compound & space group & case & functional & result \\
\hline
Fe$_2$B$_2$O$_5$ (iron pyroborate) & No. 2 & - & LDA & N(E) within ~0.4 eV of E$_F$ 0.237 states/eV per atom; spin polarization near the Fermi level -99.62 %; maximum local spin moment 3.552 Bohr magnetons \\
AgCuO$_2$ & No. 194 & - & GGA-PBEsol & N(E) within ~0.4 eV of E$_F$ 0.598 states/eV per atom; spin polarization near the Fermi level 14.04 %; maximum local spin moment 0.683 Bohr magnetons \\
η-Ti$_3$Cu$_3$O & - & $\mathrm{Cd_{Ti}}$ center, substituted fraction x = 1/12 & optPBE-vdW & N(E) within ~0.4 eV of E$_F$ 0.861 states/eV per atom \\
NbIr & No. 123 & $\mathrm{Ag_{Ir}}$ center, substituted fraction x = 1/16 & HSEsol & N(E) within ~0.4 eV of E$_F$ 0.573 states/eV per atom \\
VWGeSi$_3$ & No. 38 & $\mathrm{Mo_{W}}$ center, substituted fraction x = 1/6 & r2SCAN-L & N(E) within ~0.4 eV of E$_F$ 0.333 states/eV per atom \\
La$_2$Pt$_2$Pd$_4$B & No. 139 & - & rev-vdW-DF2 & N(E) within ~0.4 eV of E$_F$ 0.349 states/eV per atom \\
Y$_8$P$_3$Se$_4$S & No. 166 & - & HSE12s & N(E) within ~0.4 eV of E$_F$ 0.301 states/eV per atom \\
Y$_3$IrPdAgIn$_3$ & No. 143 & $\mathrm{Sn_{In}}$ center, substituted fraction x = 1/9 & LDA & N(E) within ~0.4 eV of E$_F$ 0.526 states/eV per atom \\
Hf$_3$Mn$_2$Ag & No. 123 & - & SCAN & N(E) within ~0.4 eV of E$_F$ 0.594 states/eV per atom \\
ScSbSeTe$_2$ & No. 12 & - & HSE06+D3(BJ) & N(E) within ~0.4 eV of E$_F$ 0.119 states/eV per atom \\
La$_4$Bi$_3$Te & No. 139 & - & HSE & N(E) within ~0.4 eV of E$_F$ 0.273 states/eV per atom \\
Y$_2$Co$_3$Ge & No. 194 & - & vdW-DF2 & N(E) within ~0.4 eV of E$_F$ 1.172 states/eV per atom \\
PtAu & No. 194 & - & LDA & N(E) within ~0.4 eV of E$_F$ 0.725 states/eV per atom \\
Au$_2$Zn$_3$Sn$_2$ & No. 194 & $\mathrm{Cu_{Au}}$ center (11-fold site), substituted fraction x = 1/12 & GGA-PBEsol & N(E) within ~0.4 eV of E$_F$ 0.326 states/eV per atom \\
La$_2$PAs & No. 123 & $\mathrm{P_{i}}^{0}$ center, 32-atom simulation cell & r²SCAN & N(E) within ~0.4 eV of E$_F$ 0.168 states/eV per atom \\
TiNb$_{10}$ & No. 12 & $\mathrm{Mo_{Nb}}$ center (site 1 of 5), substituted fraction x = 1/30 & GGA-PBEsol & N(E) within ~0.4 eV of E$_F$ 1.399 states/eV per atom \\